## In4PAs2Sb [I-42m, no. 121], titanium-for-indium substitution, 1 of 16 replaced
r2SCAN results
lattice constant a: 6.159 angstrom
unit-cell parameter c: 12.28 angstrom
⟨d⟩ from the doped site to its 4 NNs: 2.577 angstrom
change in cell volume per atom: -0.650 %

## Nb3Se5 [P1, no. 1], sulfur-for-selenium substitution (site 4 of 10), 1 of 30 replaced
r2SCAN results
lattice constant a: 6.083 angstrom
cell length b: 7.471 angstrom
unit-cell parameter c: 8.243 angstrom
⟨d⟩ from the doped site to its 4 NNs: 2.542 angstrom
change in cell volume per atom: -0.508 %